Crystal; System; Method; Remark; Result
gas-phase abstraction reaction of H atoms with Sn(CH3)4 to give Sn(CH2)(CH3)3 and H2; -; CCSD(T)//ωB97X-D3(BJ); -; heat of reaction ΔH at 298 K -7.3 kJ/mol
anatase TiO2 supercell of 16 formula units with 1 Nd substituting for Ti and 1 F for O; most stable configuration found, fully relaxed cell, P1 symmetry, ideal anatase axes with a ≤ b; r²SCAN+rVV10; "not checked against measurements; the cell is polar, so this may be a frozen ferroelectric's response; includes local shifts around the defects"; ionic polarisation (point-charge model, formal valences) 2.6 μC cm⁻²